RuH<sub>2</sub>* + H* -> RuH* + H<sub>2</sub>* on Ru (0001) | harmonic transition-state theory on r2SCAN+rVV10//rev-vdW-DF2 (remark: the same calculation in rev-vdW-DF2 missed its lab check on barriers) | lg(k<sub>f</sub>/s⁻¹) at 200 °C, site-normalised, unit coverages 2.8 | lg(k<sub>f</sub>/s⁻¹) at 300 °C, site-normalised, unit coverages 4.9 | lg(k<sub>f</sub>/s⁻¹) at 400 °C, site-normalised, unit coverages 6.4 | common logarithm of the rate constant of the back reaction in s⁻¹ per site, at 300 °C and unit coverages 9.9
reaction Mo(acac)* + O* → Mo(CH3C(O)CHC(CH2)O)* + OH* on Mo(321), acac: acetylacetonate | harmonic transition-state theory on rev-vdW-DF2 (remark: this method missed its lab check on barriers; the barrier may be too low, as DFT didn't follow the whole path) | lg(k<sub>f</sub>/s⁻¹) at 200 °C, site-normalised, unit coverages 0.6 | lg(k<sub>f</sub>/s⁻¹) at 300 °C, site-normalised, unit coverages 2.6 | lg(k<sub>f</sub>/s⁻¹) at 400 °C, site-normalised, unit coverages 4.1 | common logarithm of the rate constant of the back reaction in s⁻¹ per site, at 300 °C and unit coverages 3.2
dissociation of cyclo[CH<sub>2</sub>CH<sub>2</sub>CH<sub>2</sub>CHCH<sub>2</sub>CH<sub>2</sub>CHCH]* into COD* and H* on the Rh(111) surface, cod: 1,5-cyclooctadiene | harmonic transition-state theory on r2SCAN+rVV10//rev-vdW-DF2 (remark: the same calculation in rev-vdW-DF2 missed its lab check on barriers; the slab's lower magnetic state isn't used) | log10(k<sub>f</sub>/s⁻¹) at 200 °C 8.8 | log10(k<sub>f</sub>/s⁻¹) at 300 °C 9.6 | log10(k<sub>f</sub>/s⁻¹) at 400 °C 10.1 | common logarithm of the rate constant of the back reaction in s⁻¹ per site, at 300 °C and unit coverages 4.8